Simulation summary

trigonal In5AlN6 (space group P3m1, trigonal), neutral Al antisite on the In site (AlIn) (site 5 of 5), 36-atom cell, from the pure elements by PBEsol → formation energy -2.79 eV
LiNbO3-type lithium tantalate, neutral Li antisite on the Ta site (LiTa), 40-atom cell, from the pure elements by PET-OMat-S (machine-learned potential) → formation energy 12.39 eV